DFT results

Q: What does r2SCAN+rVV10 give for the reaction Ni(HCOO)2* → Ni(HCOO)2(g) at the added Ni atom (originally bonded to 3 Ni) on Ni(111) with a single adatom (surface area of 1.30 nm² per cell) (remark: not checked against measurements; a state may be metastable; another spin state is close in energy)?
A: The desorption energy of the etching product is 3.19 eV.

Task: estimate the r2SCAN+rVV10 result for the reaction Si-N + CH3OH → Si-OCH3 + H-N of one molecule with one Si-N bond in H-containing amorphous SiOCN (11 at.% H, simulated as Si₄₀O₄₀N₁₈C₁₀H₁₄) (product, typical Si–N bond of 1.74 Å, attacked Si: 2 O, 2 N, leaving N: 3 Si at 107°, 124° to the bond) (remark: the glass is a bond-switching model).
Answer: Si–N distance (attacked atom to leaving atom) 2.87 angstrom, Si(attacked)–O(molecule) distance 1.63 angstrom, internuclear distance r from the transferred H to the O of the attacking molecule 2.19 angstrom and N(leaving)–H(transferred) distance 1.01 angstrom